Calculated properties

r²SCAN ΔSCF on r²SCAN+rVV10 geometries predicts that an O atom (in ClMoO2; bonded to Mo) of reacted MoO2Cl2 (split into ClMoO2 (on Ga and O) and Cl (on Ga)) on bare (010)-oriented β-Ga2O3 surface (coverage 0.73 per nm²) (remark: its lab check passed, but had no case like this; the surface is metastable, as it has a lower form; other products may be lower) has an initial-state contribution to the O 1s core-level shift relative to the substrate peak of 1.04 eV. PBEsol ΔSCF on HSE06 geometries predicts that an O atom (bonded to 1 H at 0.97 Å, 1 Ga at 1.99 Å, 1 Zn at 2.17 Å and 1 In at 2.20 Å; bonded to the added H; 3.2 Å into the amorphous InGaZnO4 from the interface) at Cu on Ga's site with added H (charge 0; spin moment 1 μB; 3.6 Å into the amorphous InGaZnO4 from the interface) in a stack of model 2 of an amorphous SiO2 film on amorphous InGaZnO4 (remark: atoms' shifts narrowly missed their lab check; one small model of the interface; a lower structure may be missing) has an initial-state component of the O 1s CLS vs. the same atom in the defect-free cell of 1.43 eV and a core-hole screening contribution to the O 1s shift with respect to the same atom in the absence of the defect of 0.52 eV. r²SCAN ΔSCF on r²SCAN+rVV10 geometries predicts that an O atom (bonded to H and C, and to La of the surface; donating an H bond to O) of intact adsorbed acetylacetone (enol) on hydroxylated hexagonal La2O3(0001) with a surface OH concentration of 10.0 × 10¹⁴ cm⁻² (coverage 0.83 per nm²) (remark: not checked against measurements; one of several forms of this termination; the surface is metastable, as it has a lower form; at best metastable, as a reacted form is lower; a bond of the surface opens) has an initial-state part of the O 1s shift (relative to O bonded to H and C in gaseous Hacac) of -1.78 eV. r²SCAN ΔSCF on r²SCAN+rVV10 geometries predicts that an O atom (bonded to C and Ti) of intact adsorbed Ti(OiPr)4 on clean Ru(0001) (coverage 0.63 per nm²) (remark: not checked against measurements) has an initial-state part of the O 1s shift (relative to O bonded to C and Ti in gaseous Ti(OiPr)4, after adding the adsorbate-free surface's work function) of 2.03 eV. PBEsol ΔSCF on HSE06 geometries predicts that an O atom (bonded to 3 Si at 1.80 to 1.90 Å; 2.6 Å from the defect's centre; 0.4 Å into the 4H-SiC from the interface at the C face (000-1) of 4H-SiC) at a Si vacancy (charge +1; spin moment 1 μB; 1.4 Å into the 4H-SiC from the interface at the C face (000-1) of 4H-SiC) in a stack of 4H-SiC slab with SiO2-covered polar surfaces (remark: atoms' shifts narrowly missed their lab check; one small model of the interface; atoms move off their sites; includes this model's interface dipole) has an initial-state term of the O 1s XPS chemical shift, measured from the mean peak position within the amorphous SiO2 layer of the model without the defect of 2.74 eV and an O 1s CLS, screening part (ref. mean line inside defect-free a-SiO2) of -1.42 eV. r²SCAN ΔSCF on r²SCAN+rVV10 geometries predicts that an O atom (bonded to N of the surface) of reacted O2 (split into O (on N) and O (on Si)) on amorphous Si2N2O (NH2: 1.7 nm⁻², OH: 3.4 nm⁻², NH: 3.4 nm⁻²) (coverage 0.85 per nm²) (remark: not checked against measurements; one small patch, and a learned potential made the glass; the surface is metastable, as it has a lower form; other products may be lower) has an initial-state contribution to the O 1s core-level shift relative to O bonded to 2 H in gas-phase H2O of 2.41 eV. r²SCAN ΔSCF on r²SCAN+rVV10 geometries gives an O atom (bonded to H and O, and to Hf of the surface) of intact adsorbed H2O2 on surface-hydroxylated m-HfO2(001) (7.6 OH_br/nm²) (coverage 0.95 per nm²) (remark: its lab check passed, but had no case like this) an initial-state contribution to the O 1s core-level shift relative to the substrate peak of 3.41 eV.